| formula | symmetry | case | theory | remark | result |
|---|---|---|---|---|---|
| (1 0 1̄)-oriented monoclinic Bi1 In3 Te1 surface | P2₁/m, No. 11 | - | RPBE | relaxed again to a c axis 8% longer than its try's | adsorption energy of H by RPBE 0.83 eV |
| (1 1 4)-oriented tetragonal Al2 Ge1 Mn5 surface | I4/mmm, No. 139 | - | RPBE | - | adsorption energy of H by RPBE -0.70 eV; adsorption energy of N by RPBE -0.66 eV; adsorption energy of H less that of N by RPBE -0.033 eV |
| MnCo5 | P-62m | (0001) surface | RPBE | - | adsorption energy of H by RPBE -0.46 eV; adsorption energy of S by RPBE -1.935 eV; adsorption energy of H less that of S by RPBE 1.47 eV |
| (0 1 0)-oriented orthorhombic rubidium metatitanate surface | Cmce, No. 64 | - | RPBE | relaxed again to a volume 10% larger than its try's | adsorption energy of H by RPBE 0.95 eV |
| HfPd5Si | P4/mmm | - | RPBE | −0.59 eV on another face | adsorption energy of H by RPBE -0.32 eV |
| triclinic Fe₂(CH₄N₂S)₂(NO)₄(S₂O₃) | P1̄, No. 2 | (0 1 0) surface plane | RPBE | - | adsorption energy of H by RPBE 0.50 eV |
| (1 1 0)-oriented Heusler Ni₂TaGa surface | - | - | RPBE | - | adsorption energy of H by RPBE -0.66 eV |
| (1 1 1)-oriented cubic Mn1 Pt7 surface | Fm3̄m, No. 225 | - | RPBE | - | adsorption energy of H by RPBE -0.42 eV; adsorption energy of CH3 by RPBE 0.61 eV; adsorption energy of H less that of CH3 by RPBE -1.04 eV |
| (101̄0)-oriented hexagonal titanium silicon carbide surface | P6₃/mmc, No. 194 | - | RPBE | - | adsorption energy of H by RPBE 0.03 eV |
| (1 0 1)-oriented L10 FeNi surface | - | slab: large | RPBE | - | adsorption energy of H by RPBE -0.48 eV; adsorption energy of S by RPBE -1.766 eV; adsorption energy of H less that of S by RPBE 1.28 eV |
| YNi4P2 | P42/mnm | - | RPBE | - | adsorption energy of H by RPBE -0.57 eV; adsorption energy of CH3 by RPBE 0.67 eV; adsorption energy of H less that of CH3 by RPBE -1.24 eV |
| MnFe3Al4 | P4/mmm | (104) surface | RPBE | - | adsorption energy of H by RPBE -0.49 eV; adsorption energy of OH by RPBE -0.80 eV; adsorption energy of H less that of OH by RPBE 0.30 eV |
| (0001)-oriented niobium indium carbide MAX phase surface | - | slab: large | RPBE | - | adsorption energy of H by RPBE -1.02 eV |
| (022̄1)-oriented rhombohedral Sn4 Ti7 surface | R3̄m, No. 166 | - | RPBE | - | adsorption energy of H by RPBE -1.13 eV; adsorption energy of OH by RPBE -1.99 eV; adsorption energy of H less that of OH by RPBE 0.86 eV |
| WMnPt6 | P4/mmm | (112) surface | RPBE | - | adsorption energy of H by RPBE -0.45 eV; adsorption energy of S by RPBE -2.07 eV; adsorption energy of H less that of S by RPBE 1.62 eV |
| (1 0 0)-oriented tetragonal Cu4 Sn2 Sr1 surface | I4/mcm, No. 140 | - | RPBE | - | adsorption energy of H by RPBE -0.05 eV; adsorption energy of O by RPBE 0.06 eV; adsorption energy of H less that of O by RPBE -0.10 eV |
| (1 1 0)-oriented tetragonal Fe1 Ge2 Rh4 surface | I4/mmm, No. 139 | slab: large | RPBE | - | adsorption energy of H by RPBE -0.30 eV; adsorption energy of S by RPBE -1.494 eV; adsorption energy of H less that of S by RPBE 1.19 eV |
| (2 1 1)-oriented cubic Bi4 Ce3 Pd3 surface | I4̄3d, No. 220 | - | RPBE | - | adsorption energy of H by RPBE -0.19 eV |
| (1 1 0)-oriented tetragonal As1 Pd3 surface | I4̄, No. 82 | - | RPBE | - | adsorption energy of H by RPBE -0.05 eV; adsorption energy of O by RPBE 1.94 eV; adsorption energy of H less that of O by RPBE -1.99 eV |
| (1 0 3)-oriented tetragonal Cu2 Ge2 Ho1 surface | I4/mmm, No. 139 | - | RPBE | - | adsorption energy of H by RPBE 0.264 eV; adsorption energy of CO by RPBE -0.56 eV; adsorption energy of H less that of CO by RPBE 0.83 eV |
| tetragonal ordered In₀.₅Al₀.₅Bi | I4̄2d, No. 122 | - | RPBE | relaxed again to a volume 9% larger than its try's | adsorption energy of H by RPBE 0.48 eV; adsorption energy of OH by RPBE -0.47 eV; adsorption energy of H less that of OH by RPBE 0.95 eV |
| Ni3RhGe4 | P21/m | (012) surface | RPBE | - | adsorption energy of H by RPBE -0.05 eV |
| Zr5Pb3Si | P63/mcm | (10-10) surface | RPBE | - | adsorption energy of H by RPBE -0.80 eV |
| (1 1 0)-oriented tetragonal Co5 Ga4 Mn1 surface | P4/mmm, No. 123 | - | RPBE | - | adsorption energy of H by RPBE -0.62 eV; adsorption energy of N by RPBE -1.19 eV; adsorption energy of H less that of N by RPBE 0.57 eV |
| (1 1 0)-oriented zincblende gallium bismuthide surface | F4̄3m, No. 216 | - | RPBE | relaxed again to a volume 9% larger than its try's | adsorption energy of H by RPBE 0.69 eV |
| (0 2 1)-oriented orthorhombic Cu3 In1 Sb2 surface | Cmcm, No. 63 | - | RPBE | relaxed again to a volume 9% larger than its try's | adsorption energy of H by RPBE 0.30 eV |
| Ti3CrCo2 | Cmmm | (010) surface, slab: large | RPBE | - | adsorption energy of H by RPBE -0.72 eV; adsorption energy of OH by RPBE -1.52 eV; adsorption energy of H less that of OH by RPBE 0.80 eV |
| Nd3Mg4Ga4 | Immm | (121) surface | RPBE | - | adsorption energy of H by RPBE -0.42 eV |
| (1 1 1)-oriented cubic Cu7 Li1 surface | Fm3̄m, No. 225 | - | RPBE | relaxed again to a volume 8% larger than its try's | adsorption energy of H by RPBE -0.19 eV; adsorption energy of OH by RPBE -0.28 eV; adsorption energy of H less that of OH by RPBE 0.09 eV |
| (2 0 1̄)-oriented monoclinic Au2 Rb1 Sb2 surface | C2/m, No. 12 | - | RPBE | relaxed again to a volume 11% larger than its try's | adsorption energy of H by RPBE 0.35 eV; adsorption energy of S by RPBE -0.38 eV; adsorption energy of H less that of S by RPBE 0.73 eV |
| (0 0 1)-oriented tetragonal Cu9 Sn2 Y1 surface | P4/mbm, No. 127 | - | RPBE | - | adsorption energy of H by RPBE -0.04 eV |
| Zr5C4 | P-1 | slab: large | RPBE | - | adsorption energy of H by RPBE -0.92 eV |